## HfZrO4 [Pc], Ta on Hf's site next to a vacancy of O, polar orthorhombic phase, Hf and Zr in alternate (001) planes, charge 0, spin 1/2, on the O site with 2 Hf and 2 Zr at a mean 2.19 Å, about C1 symmetry, nucleus: Hf with 6 O at 2.02 to 2.23 Å, 3.52 Å from the atom with the most spin
DD-PBE0 on HSE06 geometries results
remark: hardly checked against measurements for such a metal; the isotropic part lacks core polarization
¹⁷⁷Hf isotropic hyperfine parameter a_iso: -6.83 MHz
dipolar ¹⁷⁷Hf hyperfine coupling constant T (A∥ = a_iso + 2T): 0.57 MHz

## reaction Ni(tmeda)Cl2* → NiCl2* + tmeda* on Ni/Si-terminated NiSi(111) precovered with 5.2 CH3 per nm², 1.54 nm² cell, tmeda: tetramethylethylenediamine
harmonic transition-state theory on RPBE//rev-vdW-DF2 results
remark: DFT didn't follow the whole path; may be too fast, as any rise to the separated fragments isn't counted; may be bound too weakly, as this method favours another spin
log10 of the reactive sticking probability at 300 °C, assuming no blocking by the layer: -23.7

## amorphous gallium zinc oxide with an atomic Ga:Zn ratio of 1:5, O atom (bonded to 4 Zn; 3.22 Å from the defect) at an O vacancy (charge 0; the missing O was bonded to 4 Zn; nearest metals Zn at 1.3 Å, Zn at 1.7 Å, Zn at 1.8 Å, Zn at 2.9 Å and Zn at 3.5 Å)
HSE06 on r2SCAN geometries results
remark: such values missed their lab check; a learned potential made the glass
¹⁷O C_Q: -1.90 MHz

## amorphous gallium zinc oxide with an atomic Ga:Zn ratio of 5:1, O atom (bonded to 3 Ga; to 4 Ga without the defect; 3.84 Å from the defect) at interstitial H (charge +1; as a hydroxyl; nearest metals Ga at 2.4 Å, Ga at 2.4 Å, Ga at 2.4 Å, Ga at 2.5 Å and Ga at 2.9 Å)
LAK on r2SCAN geometries results
remark: such values missed their lab check; a learned potential made the glass
¹⁷O C_Q: 3.92 MHz

## diamond(111), with one H on each top C atom, after adsorbing 1.1 HF per nm², reaction HF(g) → HF(surface, split or whole), 0.88 nm² surface cell
r2SCAN+rVV10 results
remark: this method missed its lab check on metals; a rebuilt layer, which a real surface needn't reach; this coverage is unstable against its neighbours, or a lower structure was missed
coverage-averaged reaction energy, 0 → this coverage: 2.64 eV

## Lu-doped β-Ga2O3 (C2/m, 1.67% of Ga sites substituted, 6.3×10²⁰ cm⁻³), periodically repeated neutral dopants, site with 6 O neighbors, r2SCAN lattice constants of the pristine host, no SOC
TASK on r2SCAN geometries results
remark: not checked against measurements
energy shift of the top of the valence band on doping, with the cores of the host atoms lined up: -0.008 eV
fraction of spectral weight preserved at the valence band edge: 99 %
Lu-projected weight of the valence-band edge: 0.1 %
conduction-band shift ΔE_c relative to the undoped crystal, aligned at the host cores: 0.055 eV
spectral weight retained by the conduction band edge: 98 %
percentage contribution of lutetium to the conduction band minimum (CBM): 0.4 %

## reactant complex of the gas-phase abstraction Al(CH3CH(CH3)O)(CH3)2 + H → Al(CH3CH(CH3)O)(CH2)(CH3) + H2, in the doublet electronic state
PW6B95-D3(BJ)//ωB97X-D3(BJ) results
remark: not checked against measurements
relative enthalpy at 298 K (vs. separated reactants): -36.1 kJ mol⁻¹

## Li segregated at the Σ5 (210)[001] symmetric tilt grain boundary in bcc Mo, most compressed Mo substitutional site, solute coverage 1/0.89 nm⁻²
DFT (r2SCAN) results
remark: this method missed its lab check
impurity segregation energy with respect to the substitutional position in bulk Mo (negative = attractive): -0.41 eV

## an extra Co atom in organosilicate glass (SiCOH) with one methyl group to three Si, charge 0, mean over cells
DFT (r2SCAN) results
remark: not checked against measurements; the glass is a bond-switching model; an electronic state is unsure
migration barrier over 10 Å from the lowest-energy site: 1.38 eV

## a shorted capacitor of monoclinic (P21/c) HfO2 (001) between RuAl(110) electrodes, 8 cation planes thick, clamped to the polar phase's lattice, twofold axis a along the polar phase's long axis, CsCl-type RuAl strained to fit the film, abrupt single-domain model
r2SCAN+rVV10 results
remark: the same calculation in HSE06 missed its lab check
electron barrier height averaged over both interfaces: 1.55 eV
valence band offset to the electrode Fermi level, averaged over both interfaces: 3.08 eV

## α-cristobalite SiO2(101) slab terminated by 4.9 single Si–OH groups per nm² of surface, etch step (*O)3Si(SH) + H2O(g) → (*O)2Si(OH)(SH) + *OH (H2O breaking the Si-O back bond), 1.63 nm² surface cell
RPBE//r2SCAN+rVV10 results
remark: not checked against measurements
energy change on adsorption of the intact reactant (negative if bound): -0.41 eV

## hydroxylated α-Al2O3(0001) (15.3 bridging OH nm⁻²), reaction O-H* + (O)2SiH(NMe2)* → (O)3SiH* + HNMe2 (later ligand exchange; following O-H* + SiH(NMe2)3 → O-SiH(NMe2)2* + HNMe2 and then O-H* + O-SiH(NMe2)2* → (O)2SiH(NMe2)* + HNMe2; the grafted Si is bonded to two O of the surface), 1.37 nm² supercell
HSE06-D3(BJ)//r2SCAN+rVV10 results
remark: not checked against measurements; the by-product is still bonded
energy change to the adsorbed products, before desorption: -0.06 eV
energy cost of releasing the product molecule from the surface into the gas phase: 0.57 eV